Simulation summary

orthorhombic Fr2Na2TeSe (No. 74)
functional: DFT-PBEsol
E_form: -1.01 eV/atom

tetragonal TaPO5 (No. 129)
functional: DFT-PBEsol
E_form: -2.63 eV/atom

hexagonal CoAl2 intermetallic (No. 189)
functional: DFT-PBEsol
E_form: -0.41 eV/atom

tetragonal KS8 (potassium sulfide) (No. 119)
functional: r²SCAN+D4
E_form: -0.23 eV/atom